Simulation summary

DFT-PBE gives HfSnGeSiO8 (P-1) an enthalpy of mixing ΔH_mix from the C2/m end members Sn2GeSiO8 and Hf2GeSiO8 of 8.185 meV atom⁻¹ and a directional harmonic mean hole mass ⟨1/mh*⟩⁻¹ of 1.607 m_0.